We ran mBEEF on BPtRh2Sc (P4/mmm, No. 123) and found that its density of states within about 0.4 eV of the Fermi energy is 0.148 states/eV per atom.

When Au6BiSb3Sn2 (Amm2, No. 38) is calculated with r2SCAN meta-GGA, the density of states within about 0.4 eV of the Fermi energy is 0.437 states/eV per atom, the frequency of the highest optical mode at Γ in the computed cell is 141.9 1/cm and the energy relative to the composition-weighted average of Au3SnSb2 and Au3SnBi2 in their I4/mmm forms is 2.991 meV/atom.

When AsPRu4Si2Sr2 (Amm2, No. 38) is calculated with r2SCAN meta-GGA, the density of states within about 0.4 eV of the Fermi energy is 0.429 states/eV per atom, the frequency of the highest optical mode at Γ in the computed cell is 403.7 1/cm and the energy relative to the composition-weighted average of SrRu2SiP and SrRu2SiAs in their I4mm forms is -0.925 meV/atom.

We ran GGA-PBEsol on Ta2WN3 (P-62c) (on the lattice of Ta2NbN3) and found that its density of states within about 0.4 eV of the Fermi energy is 0.388 states/eV per atom.

When NbOSc3 (Pm-3m, No. 221) is calculated with GGA-PBEsol, the density of states within about 0.4 eV of the Fermi energy is 1.051 states/eV per atom.

When Ga6AsP2Sb3 (C2/m) is calculated with PBEsol+D3(BJ), the density of states within about 0.4 eV of the Fermi energy is 0.435 states/eV per atom.

We ran r2SCAN meta-GGA on La3Y3Bi3Te2Se (Cm) (at 1 GPa) and found that its density of states within about 0.4 eV of the Fermi energy is 0.459 states/eV per atom.

When C2HfNbTa (C2, No. 5) is calculated with HSE06 hybrid DFT, the density of states within about 0.4 eV of the Fermi energy is 0.248 states/eV per atom and the frequency of the highest optical mode at Γ in the computed cell is 720.7 1/cm.

We ran GGA-PBEsol on Hf2MoNi2VZr2 (I4mm, No. 107) and found that its density of states within about 0.4 eV of the Fermi energy is 1.055 states/eV per atom, its spin polarization ratio near the Fermi energy is -3.97 %, its shear modulus (VRH average) is 49.66 GPa, its Hill Young's modulus EH is 133.8 GPa, its frequency of the highest optical mode at Γ in the computed cell is 218.1 1/cm and its largest local magnetic moment (spin contribution) is 0.477 Bohr magnetons.

When MoRu (Pmmn, No. 59) is calculated with HSEsol, the density of states within about 0.4 eV of the Fermi energy is 0.724 states/eV per atom.

When Mo3S7SnTe (P3m1, No. 156) (uniaxial strain ε = +0.5% along [1-100]) is calculated with GGA-PBEsol, the density of states within about 0.4 eV of the Fermi energy is 0.103 states/eV per atom.

We ran r2SCAN meta-GGA on VMoIr6 (Fm-3m) and found that its density of states within about 0.4 eV of the Fermi energy is 0.718 states/eV per atom, its shear modulus (VRH average) is 230.4 GPa, its Hill Young's modulus EH is 568.6 GPa, its frequency of the highest optical mode at Γ in the computed cell is 218.7 1/cm, its energy relative to the composition-weighted average of VIr3 and MoIr3 in their Pm-3m forms is -3.656 meV/atom and its Voigt-Reuss-Hill Poisson ratio ν_VRH is 0.234.